DFT results

At the DFT-r2SCAN level, K6 O5 Pb2 [P-1] shows a C11 of 38.3 GPa, a C12 of 15.9 GPa, a C13 of 17.4 GPa, a C22 of 44.0 GPa, a C23 of 18.5 GPa and a C33 of 47.7 GPa.

At the r2SCAN+U level, Ca2 Mn3 O8 [C2/m] shows a hole eff. mass (6° from c) of 5.3 mₑ, a hole effective mass along the b axis of 6.3 mₑ and a hole effective mass at 6 degrees from the direction perpendicular to the bc plane of 12 mₑ.